1. Br6 Ca2 Mn1 (#162): hybrid DFT (HSE06) calculated minimum direct band gap 5.09 eV
2. In5 Y3 (#65): DFT (r2SCAN) DOS at the Fermi level 0.44 per eV per atom
3. LiAgMnCl6 (P-31c): r2SCAN+U main component V_zz of the EFG tensor at Li 0.011 ×10²¹ V/m², lithium electric field gradient (EFG) asymmetry parameter 0.00, modulus of the lithium nuclear quadrupole coupling e²Qq/h 0.010 MHz, position of the highest-frequency peak in the lithium NQR spectrum 0.005 MHz, main component V_zz of the EFG tensor at Ag -1.75 ×10²¹ V/m², silver electric field gradient (EFG) asymmetry parameter 0.00
4. K2BaPb3O8 (R3m): DFT (r2SCAN) mean Bader charge on potassium atoms 0.84 e, mean Bader charge on barium atoms 1.60 e, mean Bader charge on lead atoms 2.06 e, mean Bader charge on oxygen atoms -1.18 e
5. Cu1 Hf3 Zn3 (#44): DFT (r2SCAN) occupation n_5d per Hf atom 3.4, occupied Hf 5d band centre relative to E_F -1.82 eV, occupation n_3d per Cu atom 9.7, occupied Cu 3d band centre relative to E_F -3.42 eV, occupation n_3d per Zn atom 9.9, occupied Zn 3d band centre relative to E_F -7.29 eV
6. Ac2 Mg1 O6 Zr1 (#14): DFT (r2SCAN) shortest Zr–O bond length 2.09 Å, shortest Mg–O bond length 2.10 Å, shortest Ac–O bond length 2.51 Å
7. AmHP4O12 (P-1): DFT (r2SCAN) total magnetic moment per atom 0.33 μ_B/atom
8. B2 La3 Li1 O8 (#164): r2SCAN shifted to the HSE06 gap n_∞ 2.00, electronic part of the relative permittivity (ε_el) 4.00, index of refraction n for 589 nm light 2.03, Δn (long-wavelength limit) 0.066, birefringence value (Δn) at λ = 589 nm 0.070, Abbe number 43
9. Al1 Ga1 Zn4 (#47): DFT (r2SCAN) unscreened free-carrier plasma energy ħω_p 10.73 eV, lowest of the three principal unscreened plasma energies 10.29 eV, ħω of the lowest plasmon 13.43 eV, localized surface plasmon resonance quality factor −ε_1/ε_2 at 633 nm 1.5, solar energy absorption of an opaque layer 11 %, VLT (10 nm film) 13 %
10. As1 Cr2 N1 (#59): DFT (r2SCAN) mean Bader charge on chromium atoms 1.23 e, mean Bader charge on arsenic atoms -0.89 e, mean Bader charge on nitrogen atoms -1.57 e
11. Br1 I1 K4 O1 (#107): r2SCAN+rVV10 electron band mass 0.40 m_e
12. Ba2Ag3Zn4In (P-4m2): DFT (r2SCAN) unscreened free-carrier plasma energy ħω_p 3.95 eV, lowest of the three principal unscreened plasma energies 3.12 eV, ħω of the lowest plasmon 9.36 eV, localized surface plasmon resonance quality factor −ε_1/ε_2 at 633 nm 0.95, solar energy absorption of an opaque layer 30 %, VLT (10 nm film) 31 %
13. Co1 La1 O6 Se1 (#149): r2SCAN+U modulus of elasticity in shear 67.2 GPa, modulus of elasticity 178 GPa, Poisson ratio (ν) 0.32, ρ_calc 5.70 g/cm3, bulk modulus B 165 GPa, universal anisotropy factor A_U 1.0
14. Y1 Zn11 (#141): DFT (r2SCAN) mean Bader charge on yttrium atoms 1.66 e, mean Bader charge on zinc atoms -0.15 e
15. Ba2TeS (P4/mmm): r2SCAN+rVV10 electron band mass 0.40 m_e
16. Hg1 O1 Se1 Tl4 (#11): r2SCAN+rVV10 occupation n_2p per O atom 4.9, occupied O 2p band center relative to the valence band maximum -2.87 eV, occupation n_4p per Se atom 4.5, occupied Se 4p band center relative to the valence band maximum -1.85 eV
17. Nb2 O7 Sr3 (#139): DFT (r2SCAN) 4d-projected local density of states at the Fermi level per eV per strontium atom 0.049, 4d-projected local density of states at the Fermi level per eV per niobium atom 1.01, 2p-projected local density of states at the Fermi level per eV per oxygen atom 0.048
18. Cl6 Ir1 K3 (#14): r2SCAN+rVV10 density-of-states mass of conduction electrons 3.4 m_e, effective conduction band density of states (300 K) 1.5e+20 cm⁻³, energy difference between the first and second conduction bands 0.00 eV, effective mass of a hole (m*_h) 18 m_e, hole density-of-states effective mass 16 m_e, effective density of states for holes at T = 300 K 1.6e+21 cm⁻³
19. As4 Cu1 Ge2 Si1 (#42): DFT (r2SCAN) mean Bader charge on copper atoms 0.23 e, mean Bader charge on germanium atoms 0.44 e, mean Bader charge on silicon atoms 1.13 e, mean Bader charge on arsenic atoms -0.56 e
20. Cs1 N3 O4 S2 (#14): DFT (r2SCAN) occupation n_2p per O atom 4.8, occupied O 2p band center relative to the valence band maximum -3.48 eV
21. Ag1 Fr1 N2 O6 (#12): DFT (r2SCAN) formation energy per atom -0.68 eV/atom
22. Ag2 Ca1 Y2 (#127): DFT (r2SCAN) atomic volume 26.9 Å^3/atom
23. Cl6 In1 K1 Na2 (#146): r2SCAN+rVV10 density-of-states mass of conduction electrons 0.84 m_e, effective conduction band density of states (300 K) 1.9e+19 cm⁻³, energy difference between the first and second conduction bands 2.59 eV, effective mass of a hole (m*_h) 21 m_e, hole density-of-states effective mass 27 m_e, effective density of states for holes at T = 300 K 3.6e+21 cm⁻³
24. Au4 Pd1 Sn3 Sr2 (#115): DFT (r2SCAN) unscreened free-carrier plasma energy ħω_p 4.66 eV, lowest of the three principal unscreened plasma energies 3.44 eV, ħω of the lowest plasmon 11.57 eV, localized surface plasmon resonance quality factor −ε_1/ε_2 at 633 nm 0.30, solar energy absorption of an opaque layer 38 %, VLT (10 nm film) 28 %
25. SrPt2Ge2 (I4/mmm): DFT (r2SCAN) ω_p 4.83 eV, root-mean-square Fermi velocity 6.13 ×10⁵ m/s, figure of merit ρ_0λ 13.4 ×10⁻¹⁶ Ω m², lowest plasma frequency ω_p 3.00 eV, highest plasma frequency ω_p in any direction 5.52 eV, figure of merit ρλ along the optimal transport axis 10.1 ×10⁻¹⁶ Ω m²
26. Ru4 Ta1 Ti3 (#47): DFT (r2SCAN) formation energy per atom -0.73 eV/atom
27. Cr1 Pt2 Ta1 (#123): DFT (r2SCAN) position of the reflectivity dip 740 nm, reflectance at the dip 50 %
28. Sr2IrIn (Amm2): DFT (r2SCAN) 4d-projected local density of states at the Fermi level per eV per strontium atom 0.31, 5d-projected local density of states at the Fermi level per eV per iridium atom 0.41, 5s-projected local density of states at the Fermi level per eV per indium atom 0.027, 5p-projected local density of states at the Fermi level per eV per indium atom 0.55
29. Ir1 Se4 Ti1 (#12): r2SCAN+rVV10 ω_p 2.18 eV, root-mean-square Fermi velocity 2.86 ×10⁵ m/s, figure of merit ρ_0λ 31.8 ×10⁻¹⁶ Ω m², lowest plasma frequency ω_p 1.42 eV, highest plasma frequency ω_p in any direction 2.89 eV, figure of merit ρλ along the optimal transport axis 18.2 ×10⁻¹⁶ Ω m²
30. Ca2Ni4IrSb3 (P-4m2): DFT (r2SCAN) occupation n_3d per Ni atom 9.0, occupied Ni 3d band centre relative to E_F -2.01 eV, occupation n_5d per Ir atom 8.3, occupied Ir 5d band centre relative to E_F -2.63 eV, occupation n_5s per Sb atom 1.7, occupied Sb 5s band centre relative to E_F -10.30 eV
31. B1 Co2 Si1 Y1 (#107): DFT (r2SCAN) main component V_zz of the EFG tensor at Y -4.40 ×10²¹ V/m², yttrium electric field gradient (EFG) asymmetry parameter 0.00, main component V_zz of the EFG tensor at Co -1.36 ×10²¹ V/m², cobalt electric field gradient (EFG) asymmetry parameter 0.64, modulus of the cobalt nuclear quadrupole coupling e²Qq/h 13.8 MHz, position of the highest-frequency peak in the cobalt NQR spectrum 2.82 MHz
32. In3 Mg1 Sc5 (#193): DFT (r2SCAN) formation energy per atom -0.46 eV/atom